Relaxed structures from a DFT study of these cases:
- an N vacancy with added 2 F near the interface of HfO2 on GaN(0001)
- an N vacancy near the interface of HfO2 on GaN(0001)

They can include metastable forms and reference structures, such as a clean host or a free molecule. Learned potentials proposed many of the starting structures, and made any amorphous part.

A periodic cell (F2Ga75H4Hf36N74O73, charge -1), relaxed in HSE06:
264
Lattice="11.4785 0 0 -0.4415 11.47 0 0.3635 -0.1144 23.3649" pbc="T T T"
N 6.71 0.397 0.095
N 8.936 2.571 0.074
N 5.781 3.33 0.078
N 2.564 3.948 0.108
N 4.894 6.353 0.108
N 1.829 7.003 0.133
N 10.239 7.857 0.108
N 0.986 10.228 0.123
N 0.555 1.55 0.184
N 10.969 4.7 0.154
N 6.987 8.613 0.218
N 4.161 9.32 0.225
N 7.999 5.612 0.27
N 9.316 10.899 0.337
N 3.661 0.947 0.36
Ga 4.374 4.535 0.7
Ga 0.549 8.406 0.7
Ga 8.802 9.055 0.728
Ga 8.472 0.817 0.79
Ga 10.721 2.877 0.802
Ga 7.542 3.761 0.776
Ga 1.258 5.237 0.784
Ga 9.823 6.089 0.816
Ga 5.832 10.056 0.849
Ga 2.788 10.567 0.761
Ga 5.382 1.59 0.882
Ga 2.236 2.169 0.875
Ga 6.622 6.836 0.941
Ga 3.553 7.575 0.876
Ga -0.351 11.351 0.99
N 4.443 4.543 2.698
N 0.503 8.364 2.704
N 8.867 9.109 2.726
N 8.456 0.733 2.756
N 5.368 1.512 2.811
N 2.257 2.219 2.81
N 10.662 2.965 2.77
N 7.566 3.789 2.751
N 1.347 5.285 2.751
N 9.759 6.076 2.765
N 6.656 6.829 2.845
N 3.57 7.588 2.808
N 5.819 9.949 2.801
N 2.723 10.639 2.753
N -0.389 11.384 2.883
Ga 6.701 0.245 3.434
Ga 3.598 0.949 3.405
Ga 8.888 2.506 3.406
Ga 5.788 3.309 3.394
Ga 2.697 4.018 3.365
Ga 11.06 4.767 3.375
Ga 8.008 5.562 3.43
Ga 4.881 6.299 3.414
Ga 1.788 7.074 3.381
Ga 10.208 7.865 3.369
Ga 7.119 8.636 3.418
Ga 4.05 9.391 3.391
Ga 0.975 10.115 3.41
Ga 9.296 10.883 3.414
Ga 0.494 1.718 3.45
N 5.791 3.288 5.349
N 2.713 4.012 5.313
N 11.05 4.775 5.327
N 10.194 7.855 5.335
N 4.039 9.381 5.346
N 6.689 0.211 5.373
N 3.594 0.957 5.355
N 0.487 1.731 5.388
N 8.876 2.495 5.366
N 7.998 5.569 5.381
N 4.903 6.319 5.359
N 1.8 7.076 5.354
N 7.118 8.618 5.375
N 0.948 10.139 5.359
N 9.312 10.893 5.365
Ga 1.351 5.245 5.901
Ga 8.45 0.706 6.014
Ga 5.362 1.49 5.972
Ga 2.266 2.235 5.975
Ga 10.638 3.003 6.016
Ga 7.56 3.781 6.001
Ga 4.456 4.546 5.995
Ga 9.769 6.076 6.01
Ga 6.662 6.84 6.022
Ga 3.592 7.605 5.956
Ga 0.463 8.372 5.965
Ga 8.88 9.117 6.032
Ga 5.797 9.893 6.006
Ga 2.714 10.644 5.995
Ga 11.083 11.407 5.991
N 1.342 5.22 7.826
N 5.375 1.484 7.909
N 2.265 2.236 7.918
N 4.452 4.561 7.939
N 3.565 7.608 7.929
N 0.471 8.368 7.924
N 2.71 10.648 7.937
N 11.086 11.412 7.938
N 8.453 0.687 7.961
N 10.642 2.994 7.975
N 7.564 3.784 7.95
N 9.772 6.08 7.971
N 6.642 6.85 7.982
N 8.892 9.12 7.986
N 5.785 9.884 7.951
Ga 1.783 7.032 8.239
Ga 3.61 0.976 8.529
Ga 5.779 3.272 8.546
Ga 6.675 0.193 8.586
Ga 0.514 1.711 8.581
Ga 8.864 2.474 8.572
Ga 2.691 4.021 8.552
Ga 11.077 4.79 8.62
Ga 7.992 5.585 8.6
Ga 4.862 6.344 8.644
Ga 7.119 8.64 8.64
Ga 4.028 9.386 8.623
Ga 0.938 10.153 8.575
Ga 9.347 10.898 8.644
Ga 10.212 7.854 8.681
F 1.376 6.512 10.015
N 3.648 1.009 10.445
N 6.688 0.204 10.525
N 0.546 1.728 10.547
N 8.833 2.447 10.537
N 5.772 3.289 10.469
N 2.714 4.014 10.498
N 7.955 5.604 10.543
N 0.942 10.225 10.499
N 11.013 4.723 10.595
N 4.76 6.414 10.601
N 10.28 7.884 10.621
N 7.128 8.672 10.585
N 4.055 9.456 10.565
N 9.374 10.924 10.607
Ga 10.611 2.938 11.043
Ga 7.525 3.793 11.042
Ga 5.392 1.508 11.149
Ga 2.354 2.225 11.11
Ga 6.598 6.904 11.132
Ga 2.714 10.735 11.089
Ga 8.424 0.645 11.164
Ga 4.467 4.573 11.163
Ga 0.645 8.456 11.245
Ga 11.575 -0.039 11.276
Ga 1.32 5.05 11.31
Ga 9.727 6.118 11.34
Ga 3.313 7.795 11.308
Ga 8.921 9.125 11.33
Ga 5.787 9.939 11.273
F 0.232 6.437 12.331
O 10.615 2.799 12.914
O 7.532 3.657 12.907
H 8.865 9.225 12.887
O 2.531 11.036 12.88
O 5.383 1.297 12.95
O 2.502 2.339 12.993
O 4.866 4.273 12.976
O 2.238 5.247 12.98
O 6.399 6.924 12.979
O 0.353 0.131 13.142
O 8.33 0.627 13.089
O 9.127 6.166 13.108
O 0.603 8.788 13.124
O 5.708 9.956 13.137
O 3.41 7.983 13.272
Hf 1.529 7.078 13.848
Hf 8.84 2.483 13.899
Hf 0.729 1.97 13.991
Hf 6.543 5.139 14.059
Hf 3.933 0.859 14.151
Hf 5.18 8.059 14.22
Hf 3.471 4.438 14.429
Hf 1.261 10.241 14.384
Hf 6.899 11.107 14.607
O 4.78 6.079 14.666
O 11.444 6.031 14.79
O 8.95 4.126 15.044
Hf 9.449 6.206 15.029
O 6.842 9.054 15.013
O 1.902 0.865 15.186
O 1.526 3.457 15.201
O 3.123 10.516 15.204
O 10.473 1.878 15.377
O 2.429 5.981 15.443
O 5.61 0.426 15.538
O 7.775 1.746 15.517
O 4.016 2.546 15.467
O 1.452 8.298 15.533
O 7.448 6.34 15.586
O 6.031 4.125 15.742
O -0.142 10.208 15.825
O 8.559 10.772 15.881
O 9.693 7.972 16.246
O 4.321 8.447 16.17
Hf 0.725 4.978 16.353
Hf 10.722 0.216 16.687
Hf 6.021 2.267 16.673
Hf 7.862 8.914 16.685
Hf 9.365 3.164 16.893
O 9.938 5.254 16.883
Hf 4.241 10.464 16.875
Hf 2.532 2.234 17.021
Hf 2.989 7.215 16.989
Hf 0.002 8.617 17.162
O 6.265 10.204 17.18
O 4.665 5.904 17.315
O 2.46 4.36 17.352
Hf 6.693 5.503 17.407
O 0.852 1.235 17.561
O 7.53 3.484 17.572
O 11.39 3.63 17.615
O 0.656 6.599 17.582
O 3.545 0.551 17.725
O 6.938 7.537 17.907
O 2.024 8.916 17.905
O 9.812 1.473 18.052
O 4.447 2.866 18.098
O 10.624 10.222 18.201
O 6.09 0.93 18.332
O 8.202 9.614 18.704
Hf 3.84 4.78 18.784
O 8.403 5.809 18.847
Hf 10.382 5.647 18.862
O 4.419 9.877 18.865
O 3.069 6.751 19.068
Hf 11.538 2.286 19.189
O 5.872 4.89 19.246
O 10.327 7.671 19.172
Hf 6.379 10.6 19.199
O 2.16 2.744 19.327
Hf 4.346 1.213 19.598
O 10.088 3.745 19.649
Hf 7.945 7.62 19.71
Hf 2.856 8.954 19.729
Hf 9.646 10.511 19.967
O 11.412 0.587 20.311
O 6.438 8.936 20.447
O 2.325 10.709 20.4
O 8.358 0.212 20.452
O 5.717 0.115 20.749
O 5.564 2.55 20.682
O 1.358 5.124 20.738
O 1.327 7.906 20.844
O 3.905 4.734 20.95
O 9.023 8.791 21.045
Hf 6.164 4.453 21.139
O 10.079 5.907 21.099
O 3.994 7.934 21.141
O 6.908 6.484 21.184
O 2.96 1.492 21.338
O 11.694 2.861 21.295
O 7.938 3.452 21.284
Hf 10.817 7.858 21.308
O 11.151 9.893 21.265
Hf 2.161 3.357 21.406
Hf 2.616 6.457 21.405
Hf 7.09 1.384 21.525
Hf 1.431 -0.032 21.628
Hf 10.004 3.938 21.671
Hf 5.785 8.023 22.054
H 8.258 5.734 22.645
H 3.984 0.937 22.707
H 9.789 10.773 22.694
